## gaseous CBrI3, name: bromotriiodomethane
binary-encounter-Bethe (BEB) theory on Hartree-Fock orbitals with an ωB97M-V threshold results
remark: not checked against measurements
electron-impact TICS at 70 eV: 20.5 Å²
electron-impact TICS at 100 eV: 18.9 Å²
electron-impact TICS at 200 eV: 13.8 Å²
electron-impact TICS at 500 eV: 7.63 Å²
electron-impact TICS at 1000 eV: 4.51 Å²

## gas-phase reaction Ir(Me-amd)(CO)2 → Ir(Me-amd)(CO) + CO, Me-amd: N,N'-dimethylacetamidinato
PBE0-D3(BJ) results
initial-state Ir-C bond length for the ligand that is lost: 1.841 Å
cumulative Wiberg-Mayer bond order of the leaving ligand to the remaining fragment: 1.14
compliance-based force constant of the bond that breaks: 433 N/m
q_Bader(leaving ligand) in the reactant: -0.18 e
electronic dissociation energy with fragments kept at their geometries in the reactant: 326 kJ mol⁻¹

## acetylacetonate transfer from adsorbed Al(acac) to the Ru(10-15) surface to leave a bare Al adatom, acac: acetylacetonate
RPBE//rev-vdW-DF2 results
remark: this method puts whole depositions too far uphill
Δ_rE for separately adsorbed species: 0.33 eV

## gaseous 2-C4F8, name: (E)-octafluoro-2-butene
B2GP-PLYP-D3(BJ)//ωB97X-D3(BJ) results
remark: not checked against measurements; the ion is twisted about the double bond
vertical electron detachment energy of the anion: 2.51 eV

## gas-phase dissociative ionization e⁻ + HNEt2 → NHEt + C2H5⁺ + 2 e⁻, parent molecule: diethylamine
B2GP-PLYP-D3(BJ)//ωB97X-D3(BJ) results
remark: this method's mean absolute error is over its lab check's limit
thermochemical onset at 0 K: 11.45 eV

## TiN(100) slab with N/Ti termination and a CO adsorbate layer, lateral cell area: 1.07 nm²
RPBE//rev-vdW-DF2 results
remark: not checked against measurements; the surface itself rearranges; a forced packing, past saturation
mean energy of adsorption per adsorbed species at 14.9 nm⁻² (more negative = stronger binding, zero = unbound): 0.39 eV

## gaseous AlCl2(NEtMe), name: dichloro(ethylmethylamido)aluminium
binary-encounter-Bethe (BEB) theory on Hartree-Fock orbitals with an ωB97M-V threshold results
remark: not checked against measurements
electron-impact ionisation rate coefficient for Maxwellian electrons at kT = 2 eV: 3.8e-16 m³/s
electron-impact ionisation rate coefficient for Maxwellian electrons at kT = 3 eV: 3.2e-15 m³/s
electron-impact ionisation rate coefficient for Maxwellian electrons at kT = 5 eV: 2.2e-14 m³/s
electron-impact ionisation rate coefficient for Maxwellian electrons at kT = 10 eV: 1.2e-13 m³/s

## a-SiO2 (4.1 OH/nm²), reaction O-H* + HfCp(NMe2)3 → O-Hf(C5H5)(NMe2)2* + HNMe2 (HfCp(NMe2)3 = (cyclopentadienyl)tris(dimethylamido)hafnium) at a full inhibitor layer of butanoic acid (bound by nPrCOOH + OH* → C4H7O2* + H2O; 3.4 per nm²), less one molecule per cell,, surface cell area 1.45 nm², p = 10 Pa
transition-state theory on HSE06-D3(BJ)//r2SCAN+rVV10 results
remark: not checked against measurements; from a constrained structure, not a true saddle; one patch of a glass that a learned potential made; the slab has a lower form; with estimated vibrations
log10 of the first-order rate constant for reaction of the adsorbed species, in s⁻¹, at 250 °C: 11.4
log10(k_rev/s⁻¹) at 250 °C: 6.3
log10 of the reaction probability per impingement at T = 250 °C: 0.0

## P42/nmc tetragonal Hf0.5Zr0.5O2, Y on 12.5% of cation sites, compensating O vacancies on 3.12% of O sites, epitaxially strained to the (001) plane of the polar phase at -2% biaxial strain, in its own lowest-energy orientation, single Hf14Zr14Y4O62 SQS
r2SCAN+rVV10 results
remark: not checked against measurements
shortest lattice parameter of the pseudocubic cell: 4.977 Å
median of the three pseudocubic lattice parameters: 5.150 Å
longest pseudocubic lattice parameter: 5.179 Å

## amorphous SiCN:H dielectric whose H atomic fraction is 39% (represented by Si36N22C28H54), reaction Si-C + CH3OH → Si-OCH3 + H-C of one molecule with one Si-C bond, site selected as typical, Si–C distance 1.9 Å, first shell of 1 N and 3 C for the attacked Si, 1 H and 3 Si for the leaving C, Si–C–neighbor angles 104°, 110°, 121°
r2SCAN+rVV10 results
remark: barely checked against measurements; the glass is a bond-switching model; probably about 0.2 eV too low, to judge by coupled cluster on molecules
energy of the transition state with respect to the separated reactants (free molecule and glass): 2.62 eV
E_TS − E(lowest state of the molecule beside the bond): 3.16 eV

## interstitial chlorine in amorphous indium gallium oxide (In:Ga = 2:1), at a site where it rests at charge -1 as a chloride ion, with Cl bonded to Ga at 2.51 Å, Fermi level at the conduction band minimum, against ½Cl2
DFT-r2SCAN results
remark: a learned potential made the glass; not checked against measurements; one site in one model
E_f (q = -1): -0.25 eV

## clean Pt(111) surface, reaction Mo(NtBu)2(NMe2)2 → Mo(NtBu)2(NMe2)* + NMe2* (Mo(NtBu)2(NMe2)2 = bis(tert-butylimido)bis(dimethylamido)molybdenum), slab cell with a surface area of 1.07 nm²
r2SCAN+rVV10 results
remark: this method missed its lab check on barriers; its electronic state is in doubt; the saddle may be that of another motion
E_a from the adsorbed state: 0.40 eV
saddle-point energy relative to the isolated reactants: -3.45 eV